[r2SCAN+rVV10] single Cr atom on a free-standing 1H-MoS2 sheet one layer thick, with one S vacancy on its upper face, stretched 6% biaxially, adatom arriving from the upper side, at its relaxed position (remark: this method missed its lab check): z − z_mid, with z_mid the mid-plane of the sheet = 1.71 angstrom
[r2SCAN+rVV10] Mn single atom + V_Se(top) in free-standing InSe monolayer, at the energy maximum along the penetration reaction coordinate: z − z_mid, with z_mid the mid-plane of the sheet = -0.45 angstrom, Bader partial charge of manganese = 0.75 e, Hirshfeld spin moment of Mn = 4.28 Bohr magnetons, total magnetisation = 5 Bohr magnetons, minimum Mn–Se separation = 2.62 angstrom
[r2SCAN+rVV10] Bi adatom on free-standing 1L 1H-WS2 with one top-face S atom exchanged for O, adatom arriving from the upper side, at its relaxed position (remark: this method missed its lab check): z − z_mid, with z_mid the mid-plane of the sheet = 4.14 angstrom
[r2SCAN+rVV10] one hydrogen atom on free-standing monolayer hexagonal BN with a 21.8° tilt boundary made of pentagons and heptagons, with B–B bonds, landing site on approach from the lower side, the relaxed defect's two faces being inequivalent (one labelled upper): guest height above the sheet's central plane = -1.01 angstrom, AIM atomic charge q(H) = -0.69 e, H magnetic moment integrated in the PAW sphere = 0.08 Bohr magnetons, shortest distance between the guest H and the B atoms of the sheet = 1.34 angstrom, maximum atomic displacement in the sheet = 0.22 angstrom, total magnetization = 1 Bohr magnetons